Computed values

GGA-PBE predicts that CdZn2S3 (space group P3m1) (+2.4% biaxial strain parallel to (0001)) has an out-of-plane strain ε_⊥ for the (0001) orientation of -1.536 %.
PBE+D3(BJ) gives WMo2ReS8 (space group P3m1) (+1.2% biaxial strain in the (0001) plane) an out-of-plane strain ε_⊥ for the (0001) orientation of -0.530 %.
r²SCAN predicts that LaPt3B (space group P6/mmm) (+1.6% biaxial strain parallel to (0001)) has an out-of-plane strain ε_⊥ for the (0001) orientation of -3.003 %.
GGA-PBE predicts that alpha-MnTe (space group P6_3/mmc) (+1.6% biaxial strain parallel to (0001)) has an out-of-plane strain ε_⊥ for the (0001) orientation of -1.400 %.
r²SCAN predicts that Si3C (space group P3m1) (+2.4% biaxial strain parallel to (0001)) has an out-of-plane strain ε_⊥ for the (0001) orientation of -0.659 %.
GGA-PBEsol gives Ge3Si2 (space group R-3m) (-2.4% biaxial strain parallel to (0001)) an out-of-plane strain ε_⊥ for the (0001) orientation of 1.010 %.
GGA-PBE gives YScInN3 (space group P3m1) (+3% biaxial strain parallel to (0001)) an out-of-plane strain ε_⊥ for the (0001) orientation of -1.551 %.
PBE+D3(BJ) predicts that BiVC2 (space group P6_3mc) (+1.2% biaxial strain parallel to (0001)) has an out-of-plane strain ε_⊥ for the (0001) orientation of -1.243 %.
DFT-LDA gives EuGe2 (space group P6/mmm) (+1% biaxial strain parallel to (0001)) an out-of-plane strain ε_⊥ for the (0001) orientation of -0.574 %.
GGA-PBE predicts that Hf2Zr2CN3 (space group R-3m) (+3% biaxial strain parallel to (0001)) has an out-of-plane strain ε_⊥ for the (0001) orientation of -2.049 %.
PBE+D3(BJ) predicts that In2SeS (space group P-3m1) (-1.5% biaxial strain parallel to (0001)) has an out-of-plane strain ε_⊥ for the (0001) orientation of 1.003 %.
GGA-PBE gives alpha-quartz SiO2 (space group P3_221) (+2.4% biaxial strain parallel to (0001)) an out-of-plane strain ε_⊥ for the (0001) orientation of -0.344 %.
GGA-PBEsol predicts that Mg5Zn3O8 (space group R3m) (-0.75% biaxial strain parallel to (0001)) has an out-of-plane strain ε_⊥ for the (0001) orientation of 0.408 %.
GGA-PBEsol gives 2H-CuAlO2 (space group P6_3/mmc) (-1.2% biaxial strain parallel to (0001)) an out-of-plane strain ε_⊥ for the (0001) orientation of 0.388 %.
GGA-PBEsol gives TaMn6Al3As3 (space group P-6m2) (-3.6% biaxial strain parallel to (0001)) an out-of-plane strain ε_⊥ for the (0001) orientation of 1.073 %.
PBE+D3(BJ) predicts that Ga8Se7S (space group P3m1) (-0.5% biaxial strain in the (0001) plane) has an out-of-plane strain ε_⊥ for the (0001) orientation of 0.315 %.
GGA-PBE predicts that MgZnO2 (space group R3m) (-1.6% biaxial strain parallel to (0001)) has an out-of-plane strain ε_⊥ for the (0001) orientation of 1.103 %.
GGA-PBE predicts that α-Ti (space group P63/mmc) (+1.5% biaxial strain in the (0001) plane) has an out-of-plane strain ε_⊥ for the (0001) orientation of -1.257 %.
PBE+D3(BJ) gives Al4TeSeS2 (space group P3m1) (+1% biaxial strain parallel to (0001)) an out-of-plane strain ε_⊥ for the (0001) orientation of -0.591 %.
PBE+D3(BJ) gives ScNbSe4 (space group P-6m2) (-1.2% biaxial strain parallel to (0001)) an out-of-plane strain ε_⊥ for the (0001) orientation of 0.937 %.
GGA-PBE gives NiFe (space group R-3m) (+0.8% biaxial strain parallel to (0001)) an out-of-plane strain ε_⊥ for the (0001) orientation of -0.419 %.
GGA-PBEsol predicts that CrNbCSi (space group R3m) (-2% biaxial strain in the (0001) plane) has an out-of-plane strain ε_⊥ for the (0001) orientation of 1.722 %.
PBE+D3(BJ) gives Ga2TeSe (space group P3m1) (+2.4% biaxial strain parallel to (0001)) an out-of-plane strain ε_⊥ for the (0001) orientation of -1.711 %.
GGA-PBE gives MgZnSe2 (space group P6_3mc) (+3.6% biaxial strain parallel to (0001)) an out-of-plane strain ε_⊥ for the (0001) orientation of -2.616 %.